Computed values

| Crystal | Symmetry | Case | Method | Mean initial-state estimate of the Co 2p3/2 binding energy [eV] | Range of the initial-state estimates of Co 2p3/2 over the sites [eV] |
|---|---|---|---|---|---|
| Co2B | I4/mcm | element: Co | r2SCAN, initial state alone | 778.98 | 0.00 |